We ran DFT-HSE06 on the (10-10) surface of Ca6Pd2Ge [P-62m] (13.4 Å film) and found that its E_vac − E_F is 2.8 eV.

When the (110) surface of Ta2NbV2C5 [I4/mmm, No. 139] (d_slab = 6.5 Å) is calculated with DFT-PBEsol, the E_vac − E_F is 3.8 eV.

When the (001) surface of Ga2Zn3Ag2 [C2/m, No. 12] (d_slab = 13.0 Å) is calculated with GAM, the E_vac − E_F is 4.2 eV.

When the (100) surface of Hg5Mn2 [P4/mbm, No. 127] (d_slab = 14.6 Å) is calculated with DFT-PBEsol, the E_vac − E_F is 4.3 eV.